HSE06 (partly with r2SCAN force constants) + T-matrix and Boltzmann transport gives calcium at the indium position in indium monoarsenide (InAs) (q = -1, n_def = 1 × 10²⁰ cm⁻³, no scattering by free carriers) (remark: the same calculation in r2SCAN missed its lab check on dopants that give free carriers; the defect's scattering is probably a little low) a lattice thermal conductivity κL at 300 K including only the force-constant perturbation of the defect of 13.0 W/(m·K).

PBEsol (partly with r2SCAN force constants) + T-matrix and Boltzmann transport predicts that aluminum at the carbon position in beta-carborundum (1 × 10²⁰ defects per cm³ in the +3 charge state, 2 unpaired spins each, aluminum displaced to an interstitial-like position next to its vacated site, excluding scattering by free carriers) (remark: the same calculation in r2SCAN missed its lab check on dopants that give free carriers; leaves out scattering by the defect's spin or reorientation; may not be converged in the phonon mesh; from a small supercell, whose images affect the defect strongly) has a lattice thermal conductivity at 300 K with defect scattering from the mass difference only of 411 W/(m·K).

HSE06 (partly with r2SCAN force constants) + T-matrix and Boltzmann transport predicts that Sn on P's site in zinc-blende AlP (F-43m) (charge -1, no free-carrier scattering, 1e20 defects/cm³) (remark: the same calculation in r2SCAN missed its lab check on dopants that give free carriers) has a lattice thermal conductivity at 300 K with defect scattering from the mass difference only of 47.6 W/(m·K).

HSE06 (partly with r2SCAN force constants) + T-matrix and Boltzmann transport predicts that nitrogen at the oxygen position in α-aluminium oxide (orientationally averaged, 1×10²⁰ cm⁻³ defects in the +5 charge state, N displaced on relaxation into an interstitial–vacancy-like pair, without phonon–carrier scattering) (remark: the same calculation in r2SCAN missed its lab check on dopants that give free carriers) has a lattice thermal conductivity at 300 K with defect scattering from the mass difference only of 37.3 W/(m·K).

PBEsol (partly with r2SCAN force constants) + T-matrix and Boltzmann transport gives Hf on Si's site in zinc-blende GeSi (F-43m) (ordered model, neutral) (remark: the same calculation in r2SCAN missed its lab check; rough, as it's largely extrapolated to long waves; from a small supercell, whose images affect the defect strongly; the real, disordered material conducts heat much less well) a phonon heat conductivity for 1 × 10²¹ defects per cubic centimeter at 300 K of 9.31 W/(m·K).

PBEsol (partly with r2SCAN force constants) + T-matrix and Boltzmann transport gives a hydrogen substitutional in germanium (Ge) (charge state -3, off-site H (interstitial–vacancy-like), free-carrier scattering neglected, defect concentration 1×10²⁰ cm⁻³) (remark: the same calculation in r2SCAN missed its lab check on dopants that give free carriers; rough, as its electronic state depends on the k-points; the host's gap nearly or wholly closes in this functional; rough, as an atom is too loosely held to be harmonic; sensitive to a small gap between the defect's levels) a lattice thermal conductivity at 300 K with defect scattering from the mass difference only of 42.8 W/(m·K) and a lattice thermal conductivity κL at 300 K including only the force-constant perturbation of the defect of 12.3 W/(m·K).

HSE06 (partly with r2SCAN force constants) + T-matrix and Boltzmann transport predicts that chlorine at the oxygen position in beta-gallia (C2/m) (threefold-coordinated O site with two octahedral Ga neighbors, charge state +1, free-carrier scattering neglected, defect concentration 1×10²⁰ cm⁻³, directionally averaged) (remark: the same calculation in r2SCAN missed its lab check on dopants that give free carriers) has a lattice thermal conductivity at 300 K with defect scattering from the mass difference only of 16.1 W/(m·K).

HSE06 (partly with r2SCAN force constants) + T-matrix and Boltzmann transport predicts that niobium at the gallium position in IGZO (ZnInGaO4) (R3m) (ordered host, 1×10²⁰ defects per cm³ in charge state +2, excluding free-carrier scattering) (remark: the same calculation in r2SCAN missed its lab check on dopants that give free carriers; the defect's scattering is probably a little low; the real, disordered material conducts heat much less well) has a phonon thermal conductivity normal to the c-axis at 300 K of 24.9 W/(m·K) and a κph(300 K) along c of 18.4 W/(m·K).

HSE06 (partly with r2SCAN force constants) + T-matrix and Boltzmann transport predicts that F on As's site in zinc-blende AlAs (F-43m) (charge +2, F relaxed off the site, no free-carrier scattering, 1e20 defects/cm³) (remark: the same calculation in r2SCAN missed its lab check on dopants that give free carriers) has a lattice thermal conductivity at 300 K with defect scattering from the mass difference only of 61.1 W/(m·K).

HSE06 (partly with r2SCAN force constants) + T-matrix and Boltzmann transport predicts that tin at the antimony position in aluminium antimonide (AlSb) (q = -1, without phonon-carrier scattering) (remark: the same calculation in r2SCAN missed its lab check on dopants that give free carriers; the defect's scattering is probably a little low; the change in the bonds probably reaches beyond the atoms calculated) has a κ_lat(300 K) at a defect concentration of 1×10¹⁷ cm⁻³ of 68.6 W/(m·K), a lattice thermal conductivity at 300 K for a defect concentration of 1 × 10¹⁸ cm⁻³ of 68.4 W/(m·K), a phonon contribution to the thermal conductivity at 300 K with 1 × 10¹⁹ defects per cm³ of 66.6 W/(m·K), a κph (T = 300 K, N_def = 1 × 10²⁰ cm⁻³) of 56.0 W/(m·K) and a phonon heat conductivity for 1 × 10²¹ defects per cubic centimeter at 300 K of 33.0 W/(m·K).

r2SCAN + T-matrix and Boltzmann transport gives copper at an interstitial site in gallium monoarsenide (GaAs) (q = +1, without phonon-carrier scattering) (remark: this method missed its lab check on dopants that give free carriers; the defect's scattering is probably a little low; rough, as an atom is too loosely held to be harmonic) a κ_lat(300 K) at a defect concentration of 1×10¹⁷ cm⁻³ of 42.5 W/(m·K), a lattice thermal conductivity at 300 K for a defect concentration of 1 × 10¹⁸ cm⁻³ of 42.1 W/(m·K), a phonon contribution to the thermal conductivity at 300 K with 1 × 10¹⁹ defects per cm³ of 39.2 W/(m·K), a κph (T = 300 K, N_def = 1 × 10²⁰ cm⁻³) of 27.1 W/(m·K) and a phonon heat conductivity for 1 × 10²¹ defects per cubic centimeter at 300 K of 11.6 W/(m·K).

r2SCAN + T-matrix and Boltzmann transport gives H on N's site in BN (F-43m) (charge +2, no free-carrier scattering, 1e20 defects/cm³) (remark: this method missed its lab check on dopants that give free carriers; the defect's scattering is probably a little low) a phonon thermal conductivity at 300 K with mean free paths limited to 20 nm by boundary scattering of 52.3 W/(m·K), a phonon thermal conductivity at 300 K with mean free paths limited to 100 nm by boundary scattering of 117 W/(m·K) and a phonon thermal conductivity at 300 K with mean free paths limited to 1000 nm by boundary scattering of 205 W/(m·K).

HSE06 (partly with r2SCAN force constants) + T-matrix and Boltzmann transport predicts that arsenic at the nitrogen position in gallium mononitride (GaN) (q = +1, S = 1/2, no electron-phonon scattering, defect density 1e20 cm⁻³, orientational average) (remark: the same calculation in r2SCAN missed its lab check on dopants that give free carriers; the defect's scattering is probably a little low; leaves out scattering by the defect's spin or reorientation; rough, as its electronic state depends on the k-points) has a lattice thermal conductivity κL at 300 K including only the force-constant perturbation of the defect of 85.6 W/(m·K).

r2SCAN + T-matrix and Boltzmann transport predicts that arsenic at the nitrogen position in aluminium nitride (AlN) (q = +1, S = 1/2, no electron-phonon scattering, defect density 1e20 cm⁻³, orientational average) (remark: this method missed its lab check on dopants that give free carriers; the defect's scattering is probably a little low; leaves out scattering by the defect's spin or reorientation) has a lattice thermal conductivity κL at 300 K including only the force-constant perturbation of the defect of 120 W/(m·K).

HSE06 (partly with r2SCAN force constants) + T-matrix and Boltzmann transport gives H on O's site in monoclinic ZrO2 (P21/c) (threefold O site, charge +1, no free-carrier scattering, averaged over directions) (remark: the same calculation in r2SCAN missed its lab check on dopants that give free carriers; the defect's scattering is probably a little low; the host's anharmonic force constants fit less well than usual) a κ_lat(300 K) at a defect concentration of 1×10¹⁷ cm⁻³ of 11.1 W/(m·K), a lattice thermal conductivity at 300 K for a defect concentration of 1 × 10¹⁸ cm⁻³ of 11.1 W/(m·K), a phonon contribution to the thermal conductivity at 300 K with 1 × 10¹⁹ defects per cm³ of 11.0 W/(m·K), a κph (T = 300 K, N_def = 1 × 10²⁰ cm⁻³) of 10.6 W/(m·K) and a phonon heat conductivity for 1 × 10²¹ defects per cubic centimeter at 300 K of 8.13 W/(m·K).

PBEsol (partly with r2SCAN force constants) + T-matrix and Boltzmann transport gives P on O's site in MgO (Fm-3m) (neutral, 1 unpaired electron, 1e20 defects/cm³) (remark: the same calculation in r2SCAN missed its lab check; leaves out scattering by the defect's spin or reorientation; the change in the bonds probably reaches beyond the atoms calculated; sensitive to a small gap between the defect's levels) a phonon thermal conductivity at 300 K with mean free paths limited to 20 nm by boundary scattering of 14.2 W/(m·K), a phonon thermal conductivity at 300 K with mean free paths limited to 100 nm by boundary scattering of 20.3 W/(m·K) and a phonon thermal conductivity at 300 K with mean free paths limited to 1000 nm by boundary scattering of 25.8 W/(m·K).